Calculated properties

BEEF-vdW gives a neutral Ti vacancy (site 4 of 4) in Ti3Ru2 in P4/mmm (40-atom cell) a mean density of states in a window of roughly ±0.4 eV centred on E_F of 0.590 states/eV per atom.

hybrid DFT (HSE06) predicts that a neutral Ni vacancy in Mo3Ni in Pm-3n (32-atom cell) has a mean density of states in a window of roughly ±0.4 eV centred on E_F of 0.783 states/eV per atom.

r2SCAN+rVV10 gives La3Ag2Al7 in R-3m a mean density of states in a window of roughly ±0.4 eV centred on E_F of 0.388 states/eV per atom.

DFT (PBEsol) predicts that Mn incorporated on the Ru sublattice in Rh2RuZr3 in #123 (substituted fraction x = 1/4) has a mean density of states in a window of roughly ±0.4 eV centred on E_F of 0.766 states/eV per atom.